Within DFT (LDA), Bi4P2S3 (P-3m1) is found to have a formation energy of -0.15 eV per atom.
GaCdSbTe (R3m) was studied in rev-vdW-DF2 (remark: doubtful: it includes the strain energy of another functional's geometry), where its formation energy equals -0.22 eV per atom.